Computed values

compound & symmetry & case & method & result \\
\hline
SrAu2Zn2In & P-3m1 & 197Au Mössbauer spectrum & r2SCAN & gold quadrupole splitting Δ 1.66 mm/s; principal component of the electric field gradient at the gold site 15.7 ×10²¹ V/m²; asymmetry parameter η of the Au EFG tensor 0.00 \\
Zr2IrAu & No. 38 & Mössbauer signal from 197Au nuclei & r2SCAN & gold quadrupole splitting Δ 3.56 mm/s; principal component of the electric field gradient at the gold site 33.5 ×10²¹ V/m²; asymmetry parameter η of the Au EFG tensor 0.15 \\
Sr2RuIrSi2 & No. 115 & Mössbauer signal from 193Ir nuclei & r2SCAN & iridium quadrupole splitting Δ 3.30 mm/s; principal component of the electric field gradient at the iridium site 21.4 ×10²¹ V/m²; asymmetry parameter η of the Ir EFG tensor 0.00 \\
YbMgAu & No. 62 & Mössbauer signal from 197Au nuclei & r2SCAN & gold quadrupole splitting Δ 1.74 mm/s; principal component of the electric field gradient at the gold site 14.5 ×10²¹ V/m²; asymmetry parameter η of the Au EFG tensor 0.90 \\
CuAu2Sn4 & No. 12 & Mössbauer signal from 197Au nuclei & r2SCAN & gold quadrupole splitting Δ -0.43 mm/s; principal component of the electric field gradient at the gold site -4.02 ×10²¹ V/m²; asymmetry parameter η of the Au EFG tensor 0.01 \\
HfPtAu & I4mm & 197Au Mössbauer spectrum & r2SCAN & gold quadrupole splitting Δ -1.91 mm/s; principal component of the electric field gradient at the gold site -18.0 ×10²¹ V/m²; asymmetry parameter η of the Au EFG tensor 0.00 \\
Ba4IrI2Br & P2/m & 193Ir Mössbauer spectrum & r²SCAN+rVV10 & iridium quadrupole splitting Δ 4.91 mm/s; principal component of the electric field gradient at the iridium site 31.0 ×10²¹ V/m²; asymmetry parameter η of the Ir EFG tensor 0.40 \\
SrIrGeSi2 & No. 107 & Mössbauer signal from 193Ir nuclei & r2SCAN & iridium quadrupole splitting Δ -0.27 mm/s; principal component of the electric field gradient at the iridium site -1.76 ×10²¹ V/m²; asymmetry parameter η of the Ir EFG tensor 0.00 \\